DFT-HSE06 run on V8Zn (I4/mmm), Mo replacing vanadium (Mo_V) (next to 12 V and 2 Zn), on 1 of 24 sublattice sites (remark: doubtful: the cells may differ in a second way, such as a distortion that only some of them made, so their differences needn't come from the stated change) finished: substitution energy E_sub = -0.1 eV
SevenNet-l3i5 (machine-learned potential) run on La3Ag2NiGa3 (P-62m) finished: Hill-averaged shear modulus GH = 14.02 GPa, polycrystalline Young's modulus (Hill) = 38.63 GPa, second-order elastic constant C11 = 62.33 GPa, second-order elastic constant C12 = 38.57 GPa, second-order elastic constant C13 = 52.06 GPa, second-order elastic constant C33 = 83.74 GPa
DFT-PBEsol run on (11-20)-oriented dibarium nitride surface (R-3m), d_slab = 5.9 Å finished: workfunction = 2.1 eV
rVV10 run on CoI3 (R-3), nanosheet, 2-layer slab finished: EA = 4.8 eV
DFT-r2SCAN run on MnCr2WO8 (Cmmm), neutral O vacancy (V_O) (next to 2 Cr and 1 Mn), 24-atom simulation cell, with respect to the elemental phases (remark: not the ground state) finished: ΔEf = 3.6 eV
DFT-r2SCAN run on Ta3NbAu8 (Immm) finished: cell volume per atom = 17 A^3/atom
DFT-r2SCAN run on (0001)-oriented Fe6Ga surface (R-3m), d_slab = 11.4 Å finished: workfunction = 3.7 eV
DFT-PBEsol run on (110)-oriented Pd8Sn surface (I4/mmm), d_slab = 11.7 Å finished: workfunction = 5.1 eV
DFT-PBEsol run on (100)-oriented Mg7InSn2 surface (I4/mmm), d_slab = 9.6 Å finished: density of states within about 0.2 eV of the Fermi energy = 0.324 states/eV per atom
DFT-HSE06 run on CdSbO3 (R3), Ga replacing Cd (Ga_Cd) (site 1 of 2), on 1 of 8 sublattice sites finished: calculated largest eigenvalue gap in the neighborhood of the Fermi level = 1.963 eV, calculated occupied-unoccupied gap = 0.000 eV
PET-OMat-S (machine-learned potential) run on dihafnium sulfide (P63/mmc), vanadium replacing Hf, on 1 of 16 sublattice sites finished: substitution energy E_sub = 1.3 eV
DFT-r2SCAN run on MgVF6 (R-3), O replacing F (O_F), on 1 of 24 sublattice sites finished: unit cell dimension a = 5.116 angstrom, unit-cell parameter c = 13.30 angstrom, mean dopant-site bond length (CN = 2) = 1.867 angstrom, per-atom volume change ΔV/V0 = 0.099 %
r²SCAN+D3(BJ) run on CaSb2O4 (C2/m), nanosheet, 1 monolayer finished: EA = 1.9 eV
r²SCAN+D4 run on (100)-oriented Cu5Al2Si surface (I4/mmm), d_slab = 9.4 Å finished: workfunction = 4.6 eV
r²SCAN+SOC run on (001)-oriented HfAuIn surface (Cmcm), d_slab = 8.4 Å finished: workfunction = 3.9 eV
DFT-HSE06 run on benitoite-type BaSi4O9, Ti replacing Si (Ti_Si) (4-fold site), on 1 of 8 sublattice sites finished: unit cell dimension a = 6.505 angstrom, unit-cell parameter c = 9.478 angstrom, mean dopant-site bond length (CN = 4) = 1.801 angstrom, per-atom volume change ΔV/V0 = 2.952 %
DFT-PBEsol run on Cu2CdGeS3Te (Cm), (010) surface, 7.9 Å film finished: ionization energy = 5.4 eV
r²SCAN+rVV10 run on Sr3Ga2Al2 (C2/m), Cd substituting for Al, 1 in 8 finished: density of states within about 0.4 eV of the Fermi energy = 0.609 states/eV per atom
r²SCAN+SOC run on TiTaW2 (F-43m) finished: density of states within about 0.2 eV of the Fermi energy = 1.104 states/eV per atom, Fermi-surface average of vF = 5.072 10⁵ m/s
HISS+SOC run on Pb7S2Se2Te3 (P-1) finished: calculated direct gap Eg,dir = 0.228 eV
DFT (LDA) run on ZrSnTe4 (P2/m) (remark: doubtful) finished: density of states within about 0.2 eV of the Fermi energy = 0.494 states/eV per atom
r²SCAN+SOC run on silver indium telluride (I-42d), Au replacing In (Au_In), on 1 of 8 sublattice sites (remark: doubtful: it includes the strain energy of another functional's geometry) finished: substitution energy E_sub = 1.8 eV
DFT-PBEsol run on RhSb, (001) film, about 10 Å thick (remark: doubtful) finished: density of states within about 0.2 eV of the Fermi energy = 0.429 states/eV per atom
r²SCAN+SOC run on Co3Sn7 (Im-3m), Cd replacing Sn (Cd_Sn) (7-fold site), on 1 of 28 sublattice sites (remark: doubtful: it includes the strain energy of another functional's geometry) finished: substitution energy E_sub = -0.1 eV